When SnGe15Si8 (P-42m) is calculated with r²SCAN, the ρ$_{calc}$ is 4.46 g/cm3, the ΔE vs. competing phases is 25 meV/atom and the cohesive energy (E$_{coh}$) is 4.09 eV atom⁻¹.

We ran r²SCAN on Ba$_2$NbVRe$_2$O$_{14}$ (R3, No. 146) and found that its ρ$_{calc}$ is 5.59 g/cm3, its ΔE vs. competing phases is 78 meV/atom and its cohesive energy (E$_{coh}$) is 5.98 eV atom⁻¹.